Li3Zn [Fm-3m], Sn substituting for Zn, 1 in 8
functional: optB88-vdW
substitutional energy: -1.26 eV

TiSnS4 [Imma], In substituting for Sn, 1 in 6
functional: GGA-PBE
remark: doubtful: it includes the strain energy of another functional's geometry
substitutional energy: -0.07 eV

MgZnTe2 [P-4m2], substitutional As impurity at the Te site, 1/16 substitution
functional: r²SCAN
substitutional energy: 1.80 eV

BaMn2Sb2 [I4/mmm], La substituting for Ba, 1 in 5
functional: GGA-PBE
remark: doubtful: it includes the strain energy of another functional's geometry
substitutional energy: 0.90 eV

NbWS4 [P-6m2], substitutional N impurity at the S site (next to 3 W), 1/16 substitution
functional: GGA-PBE
remark: doubtful: it includes the strain energy of another functional's geometry
substitutional energy: 1.57 eV

chalcopyrite AgGaSe2 [I-42d], Pb substituting for Ag, 1 in 8
functional: MACE-MPA-0 (machine-learned potential)
substitutional energy: 0.23 eV

In3NP2 [Pm], O substituting for N (site 2 of 2), 1 in 4
functional: r²SCAN
substitutional energy: -2.36 eV

defect chalcopyrite CdAl2Te4, substitutional Au impurity at the Cd site, 1/5 substitution
functional: GGA-PBE
substitutional energy: 1.41 eV

Ga3Al4P7 [R3m], substitutional Pb impurity at the Ga site (site 3 of 3), 1/9 substitution
functional: r2SCAN+rVV10
remark: doubtful: it includes the strain energy of another functional's geometry
substitutional energy: 2.41 eV

Pb2ZrTiO6 [Pmm2], F substituting for O (next to 2 Ti), 1 in 24
functional: r²SCAN
remark: doubtful: it includes the strain energy of another functional's geometry
substitutional energy: 0.13 eV

Ti2NbVO8 [P1], Zr substituting for Ti (site 2 of 2), 1 in 6
functional: r²SCAN
remark: doubtful: it includes the strain energy of another functional's geometry
substitutional energy: -1.20 eV

GaB5P3As3 [P3m1], substitutional Ge impurity at the B site (site 3 of 5), 1/15 substitution
functional: r²SCAN
substitutional energy: 1.74 eV

Cu2ZnSnS4 [I-42m], Bi substituting for Sn, 1 in 4
functional: GGA-PBE
substitutional energy: 1.02 eV

TiNbS4 [Cmmm], substitutional P impurity at the S site (next to 2 Nb and 1 Ti), 1/16 substitution
functional: r²SCAN
substitutional energy: 1.36 eV

WMoSeTe3 [P3m1], substitutional Cl impurity at the Se site, 1/4 substitution
functional: r²SCAN
remark: doubtful: it includes the strain energy of another functional's geometry
substitutional energy: 0.68 eV

TiMoSSe3 [P3m1], Sb substituting for Se (site 1 of 3), 1 in 12
functional: PET-OMAD-S (machine-learned potential)
remark: doubtful: it includes the strain energy of another functional's geometry
substitutional energy: 1.51 eV